DFT results

Ge–Ge bond oxidation in GeH<sub>2</sub>(GeH<sub>3</sub>)-GeH<sub>3</sub> (a germanium cluster model) by H<sub>2</sub>O<sub>2</sub> in aqueous solution, extra explicit H2O: 6, etchant: 1 mol/L, mechanism: one-step oxidation / PBE0-D3(BJ)/SMD//B3LYP-D4 (remark: this method missed its lab check; the change with temperature is unreliable; another saddle is lower in this method; ωB97M-V's barriers for Ge and SiGe are far above those from measured etch rates) / log10 of the Eyring rate per bond in s⁻¹ (80 °C, 1 mol/L of etchant) -13.6
the aqueous cleavage of the V-O bond of VO(OH)2-OVO(OH)2 (a cluster model of V2O5) by acid hydrolysis with H3O⁺, 3 further explicit waters, etchant at 1 mol/L, hydrolysis / r²SCAN-D4/SMD//B3LYP-D4 (remark: this method missed its lab check; the metal has fewer neighbors than in many solids, so may react far more easily than its film; the metal may hold too few waters; ωB97M-V's barriers on metals are below measured ones; forms with a further bridge, which can be much lower, were left out) / log10 of the Eyring rate per bond in s⁻¹ (25 °C, 1 mol/L of etchant) -0.6
Si-C bond oxidation of SiF<sub>3</sub>-CH<sub>2</sub>SiH<sub>3</sub> (cluster model for SiC or SiCO) by aqueous H<sub>2</sub>SO<sub>5</sub>, 3 additional explicit water molecules, 1 M preassociated etchant, stepwise oxidation / PBE0-D3(BJ)/SMD//B3LYP-D4 (remark: this method missed its lab check; the change with temperature is unreliable; B3LYP-D4 and ωB97M-V disagree, so the saddle may be misplaced) / log10 of the Eyring rate per bond in s⁻¹ (80 °C, 1 mol/L of preassociated etchant) -7.4 / log10 of the Eyring rate per bond in s⁻¹ (130 °C, 1 mol/L of preassociated etchant) -6.1
aqueous cleavage of the Ge-Ge bond of Ge(OH)-Ge at a corner of a ten-atom cage cut from germanium and capped with H, as on a (111) face (a cluster model of germanium) by water, extra explicit H2O: 3, medium: pure water, mechanism: associative / r²SCAN-D4/SMD//B3LYP-D4 (remark: this method missed its lab check; the change with temperature is unreliable; ωB97M-V's barriers for Ge and SiGe are far above those from measured etch rates) / log10 of the Eyring rate per bond in s⁻¹ (80 °C, in pure water) -7.6 / log10 of the Eyring rate per bond in s⁻¹ (160 °C, in pure water) -5.5
breaking of the germanium-germanium bond in Ge(GeH<sub>3</sub>)(OH)<sub>2</sub>-GeH<sub>3</sub> (a molecular model of germanium) by the OH⁻ ion in water, 2 extra explicit H2O, [etchant] = 1 M, associative pathway / ωB97M-V/C-PCM//B3LYP-D4 (remark: this method missed its lab check; the change with temperature is unreliable; ωB97M-V's barriers for Ge and SiGe are far above those from measured etch rates) / log10 of the Eyring rate per bond in s⁻¹ (80 °C, 1 mol/L of etchant) 5.2
aqueous cleavage of the Sn-O bond of Sn(CH<sub>3</sub>)(OH)<sub>2</sub>-OSn(OH)<sub>2</sub>CH<sub>3</sub> (a cluster model of a tin-oxo resist) by H<sub>2</sub>PO<sub>4</sub>⁻, extra explicit waters: 3, etchant: 1 M, path: new group binds to the metal first / LC-ωPBE-D3(BJ)/SMD//B3LYP-D4 (remark: this method missed its lab check; the change with temperature is unreliable; rough, as its top isn't a saddle; the metal has fewer neighbors than in many solids, so may react far more easily than its film; the metal may hold too few waters; ωB97M-V's barriers on metals are below measured ones; forms with a further bridge, which can be much lower, were left out) / log10 of the Eyring rate per bond in s⁻¹ (80 °C, 1 mol/L of etchant) 9.4 / log10 of the Eyring rate per bond in s⁻¹ (160 °C, 1 mol/L of etchant) 10.2
the aqueous oxidation of the Si-Ge bond of SiH2(OH)-GeH3 (a cluster model of SiGe) by ClO⁻, 3 further explicit waters, etchant at 1 mol/L, one-step oxidation / PBE0-D3(BJ)/SMD//B3LYP-D4 (remark: this method missed its lab check; the change with temperature is unreliable; only the oxidant's O transfer was searched, and its Cl transfer may be much faster; ωB97M-V's barriers for Ge and SiGe are far above those from measured etch rates) / log10 of the Eyring rate per bond in s⁻¹ (80 °C, 1 mol/L of etchant) 5.7
Ge–H bond of GeH<sub>2</sub>(GeH<sub>3</sub>)–H, a germanium cluster model, cleaved by water with NH<sub>3</sub> assisting, in water, 3 extra explicit H2O, [etchant] = 1 M, direct route, no adduct / PBE0-D3(BJ)/SMD//B3LYP-D4 (remark: this method missed its lab check; the change with temperature is unreliable; ωB97M-V's barriers for Ge and SiGe are far above those from measured etch rates) / log10 of the Eyring rate per bond in s⁻¹ (80 °C, 1 mol/L of etchant) -9.0
the aqueous cleavage of the Si-H bond of SiH-H on an edge of a ten-atom cage cut from silicon and capped with H, as on a (100) face (a cluster model of silicon) by OH⁻ with N(CH3)4⁺, 3 further explicit waters, etchant at 1 mol/L, its parts already together, associative path / ωB97M-V/C-PCM//B3LYP-D4 (remark: this method missed its lab check; the change with temperature is unreliable; B3LYP-D4 and ωB97M-V disagree, so the saddle may be misplaced) / log10 of the Eyring rate per bond in s⁻¹ (80 °C, 1 mol/L of preassociated etchant) 3.2
H<sub>3</sub>PO<sub>4</sub>-induced splitting of Si(OSiH<sub>3</sub>)(OH)<sub>2</sub>-OSiH<sub>3</sub> (SiO<sub>2</sub> model cluster) at its Si–O bond with H<sub>3</sub>O⁺ as co-reactant under aqueous conditions, 3 extra explicit H2O, [preassociated etchant] = 1 M, associative mechanism / r²SCAN-D4/SMD//B3LYP-D4 (remark: this method missed its lab check; the change with temperature is unreliable) / log10 of the Eyring rate per bond in s⁻¹ (80 °C, 1 mol/L of preassociated etchant) 0.1 / log10 of the Eyring rate per bond in s⁻¹ (160 °C, 1 mol/L of preassociated etchant) 0.4
wet-etch reaction in which aqueous HF<sub>2</sub>⁻ breaks the Si-Si bond of silicon modeled as a SiH<sub>2</sub>(SiH<sub>3</sub>)-SiH<sub>3</sub> cluster, 4 extra explicit H2O, [etchant] = 1 M, associative pathway / r²SCAN-D4/SMD//B3LYP-D4 (remark: this method missed its lab check; the change with temperature is unreliable) / log10 of the Eyring rate per bond in s⁻¹ (80 °C, 1 mol/L of etchant) -3.5
aqueous cleavage of the Ge-Ge bond of GeH2-Ge on an edge of a ten-atom cage cut from germanium and capped with H, as on a (100) face (a cluster model of germanium) by HF, 3 extra explicit H2O, [etchant] = 1 M, direct route, no adduct / ωB97M-V/C-PCM//B3LYP-D4 (remark: this method missed its lab check; the change with temperature is unreliable; ωB97M-V's barriers for Ge and SiGe are far above those from measured etch rates) / log10 of the Eyring rate per bond in s⁻¹ (80 °C, 1 mol/L of etchant) -14.1